First-principles data

AlN(10-10) with each surface Al terminated by one F and each surface N by one H, etch step *AlF + *N + HF(g) + H2O(g) → *AlF-F + *N-H + H2O(g), where F is shared with Al (HF splitting its H-F bond over AlF and N, with H2O as the proton's relay), in-plane cell area of 0.93 nm² by HSE06-D3(BJ)//r2SCAN+rVV10 (remark: not checked against measurements; a better way to the gas may need less) -> E_des of the gaseous product 0.62 eV
volume diffusion of fluorine in copper by r2SCAN (remark: this method missed its lab check) -> activation energy for diffusion (including any defect formation energy) 1.11 eV
boundary diffusion of the substitutional-Nb/Ni-site-vacancy pair along the Σ3 (112) symmetric tilt boundary with [1-10] tilt axis in CsCl-type NiAl by r2SCAN (remark: not checked against measurements; a path might leave an antisite behind; a lower path may exist) -> migration barrier along [11-1] 3.12 eV
amorphous oxide of Ga and Zn in the atomic ratio 1:2, O atom (neighbours Zn at 1.84 Å (which has 3 O), Zn at 1.98 Å (4 O), Zn at 2.00 Å (4 O), Zn at 2.02 Å (4 O); 3.3 Å from the defect) at an O vacancy (charge +2; the missing O was bonded to 4 Zn; nearest metals Zn at 2.4 Å, Zn at 2.5 Å, Zn at 2.7 Å, Zn at 2.8 Å and Zn at 3.2 Å), convolved with a 1 eV broadening function, energies calibrated on the observed peak of ZnO by LAK with a full core hole on r2SCAN geometries (remark: such values missed their lab check; a learned potential made the glass) -> leading-edge position of the O K-edge XAS at σ_abs = 0.25 Mb 531.68 eV, O K-edge XAS centroid (528–548 eV) 538.78 eV, energy of the 1st of 2 peaks in the oxygen K-edge X-ray absorption spectrum 536.1 eV, photon energy of O K-edge absorption peak 2 of 2 545.5 eV